a Ge dangling bond (backed by two Si and one Ge) near the interface of SiO2 on relaxed Si0.25Ge0.75(001), 1.4 Å into the Si0.25Ge0.75 from interface 1, total charge 0, reaction: Ge• + NH3 → Ge-NH2 + H
functional: r²SCAN+rVV10
remark: one path at one site in one model; the released atom ends up bonded, not free; an end point may not be fully relaxed; not checked against measurements
energy of the transition state relative to the neutral dangling bond alone and NH3 in the gas: 1.43 eV